DFT results

compound & system & theory & N↑ − N↓ summed over all C atoms [electrons] & N↑ − N↓ summed over all Mg atoms [electrons] & N↑ − N↓ summed over all Si atoms [electrons] \\
\hline
4H-SiC & magnesium atom occupying a silicon lattice site neighboring carbon on the silicon site, 4H polytype, charge -1, spin 1/2, on the quasi-cubic site of Si and the quasi-cubic site of Si, about C1 symmetry & PBEsol on HSE06 geometries & 0.88 & 0.05 & 0.06 \\